| formula | symmetry | system | theory | remark | change in unrelaxed cleavage energy per Zr atom with respect to the pristine crystal [eV] | maximum traction under rigid separation [GPa] | relative change in peak traction with respect to the pure crystal [%] |
|---|---|---|---|---|---|---|---|
| Cu | Fm-3m | cleavage through a sheet of Zr on Cu sites in the (100) plane, 3.92 Zr per nm² or 1 per 4 primitive cells of the plane, neutral cell, cut between atomic planes 1.79 Å apart | r2SCAN | not checked against measurements | 0.00 | 22.7 | -3.7 |